Calculated properties

[r2SCAN] LaNi2Si2(100) (P4/nmm, No. 129), 4.0 Å film: density of states within about 0.2 eV of the Fermi level = 0.617 states/eV per atom
[EAM (force field)] Au5Ta (C2/m, No. 12) (remark: doubtful: it relaxed to a cell whose proportions differ from the given one's by over 8%): volume = 17.4 Å³/atom